Simulation summary

| compound | space group | system | method | result |
|---|---|---|---|---|
| Ag2Al3 | I4/mmm, no. 139 | using the Cu2Al3 cell parameters | r²SCAN | mean nearest-neighbour (NN) spacing 2.656 angstrom; ⟨dNN⟩ (Ag site, 12-fold coordination) 2.689 angstrom |
| LuZnPO | R-3m, no. 166 | +2.4% uniaxial deformation along [0001], cell otherwise fixed | HSE06 | mean nearest-neighbour (NN) spacing 2.297 angstrom; shortest O nearest-neighbour distance 2.235 angstrom; longest center-to-vertex distance in the O coordination polyhedron 2.288 angstrom |
| SrCl2 | Pnnm | on the lattice of CaCl2 | PBEsol | mean nearest-neighbour (NN) spacing 2.778 angstrom; ⟨dNN⟩ (Sr site, 6-fold coordination) 2.781 angstrom |
| Mg2IrZnO6 | R3, no. 146 | strained +4.5% in shear between [11-20] and [0001] | r²SCAN | mean nearest-neighbour (NN) spacing 1.958 angstrom; shortest Ir nearest-neighbour distance 1.924 angstrom; longest center-to-vertex distance in the Ir coordination polyhedron 1.974 angstrom |